Calculated properties

According to PBEsol, a neutral vacancy on the phosphorus sublattice (site 6 of 6) in monoclinic Al5GaP6 (space group #6) (vs. pure elements, 24 atoms/cell) has a defect formation energy of 3.91 eV.
At the r2SCAN+D3(BJ) level, a neutral indium-on-aluminum antisite in tetragonal Al2GaIn3P6 (space group #115) (vs. pure elements, 24 atoms/cell) (remark: doubtful: it includes the strain energy of another functional's geometry) shows a defect formation energy of 0.57 eV.
At the PBE level, a (11-20) film of SbAs (about 10 Å thick, with Sn for the outermost Sb) (remark: doubtful) shows a DOS within ~0.2 eV of EF of 0.470 states/eV per atom.
At the HSE06@PBE level, a neutral Al-on-Bi antisite in rhombohedral BiAlO3 (space group R3c) (40-atom cell) shows a theoretical maximum bandgap in the neighbourhood of the Fermi energy of 4.226 eV and a theoretical occupied-unoccupied gap of 4.226 eV.
At the PBEsol level, the (010) surface of CdZnSSe (space group Pmc21) (21.1 Å film) shows an EA of 4.41 eV.
According to PBE, triclinic Al2GaInSc8N12 (space group #2) has a heat of formation of -1.37 eV atom⁻¹.
At the vdW-DF2 level, a 2D sheet of Cr2I5Br (remark: doubtful) shows an EA of 4.35 eV.
At the LDA level, a (010) slab of orthorhombic hafnium oxide (space group #29) (5.0 Å thick film) shows a VBM depth below vacuum of 7.62 eV.
At the LDA level, a sheet of MgCdI4 (space group C2/m) (2 layers) shows an EA of 4.33 eV.
According to rVV10, bismuth at the germanium position (next to 1 S and 2 Se) in monoclinic SnGe3SSe3 (space group #6) (site fraction 1/12) has a theoretical maximum bandgap in the neighbourhood of the Fermi energy of 0.627 eV and a theoretical occupied-unoccupied gap of 0.000 eV.
According to PBE+D4, a sheet of Sb2Se2Te (space group R-3m) (1 layer) has a heat of formation of -0.12 eV atom⁻¹.
According to optB88-vdW, a (11-20) slab of rhombohedral MgPbSSe (space group #160) (6.0 Å thick film) has an EA of 3.84 eV.